ωB97M-V//ωB97X-D3(BJ) predicts that the gas-phase ion-pair formation e⁻ + CF2=CFCH=CH2 → CH2CCFCF2⁺ + H⁻ + e⁻ (parent molecule: 1,1,2-trifluoro-1,3-butadiene) (remark: not checked against measurements) has a thermochemical onset at 0 K of 11.11 eV.